First-principles data

1. Li3Sc3Ag3Al2Ga (Imm2), +1% biaxial strain in the (001) plane: PBEsol lowest optical phonon at the zone centre (negative if imaginary) 67.57 cm⁻¹
2. MoAlB4 (P6/mmm), -2.4% uniaxial strain along [1-100], other dimensions held: PBEsol lowest optical phonon at the zone centre (negative if imaginary) 142.1 cm⁻¹
3. Be3Cd5S8 (R3m): PET-MAD-S 1.6 (machine-learned potential) lowest optical phonon at the zone centre (negative if imaginary) 21.31 cm⁻¹, mean lattice thermal conductivity at 300 K 2.423 W/(m K), lattice thermal conductivity across the c axis at 300 K 2.484 W/(m K), lattice thermal conductivity along the c axis at 300 K 2.300 W/(m K), mean lattice thermal conductivity at 300 K with a single isotope of each element 2.458 W/(m K)
4. CsAuCdSe2 (Cmme): r²SCAN lowest optical phonon at the zone centre (negative if imaginary) 31.32 cm⁻¹, mean electronic relative permittivity 5.116, long-wavelength refractive index (mean over directions) 2.262
5. BaAu4Sb (F-43m): PET-OMat-S (machine-learned potential) lowest optical phonon at the zone centre (negative if imaginary) 38.45 cm⁻¹
6. HfAgSn (P63mc): PBEsol lowest optical phonon at the zone centre (negative if imaginary) 19.26 cm⁻¹
7. CsKLiBi (R3m): PET-OMat-S (machine-learned potential) lowest optical phonon at the zone centre (negative if imaginary) 48.22 cm⁻¹
8. Zr3As (Pm-3n): optPBE-vdW lowest optical phonon at the zone centre (negative if imaginary) 72.40 cm⁻¹